At the r²SCAN on HSE06 geometries level, a Sc_Ga-V_N pair in wurtzite gallium(III) nitride (charge +2, spin 1/2, about Cs symmetry, nucleus: Ga with 3 N at 1.88 to 1.89 Å, 3.35 Å from the atom with the most spin) (remark: the isotropic part lacks core polarization; in a test radical the isotropic part was over 25% off the all-electron value) shows a ⁶⁹Ga isotropic hyperfine coupling of -34.6 MHz and a b(⁶⁹Ga) (axial hf term, A∥ = a + 2b) of 19.2 MHz.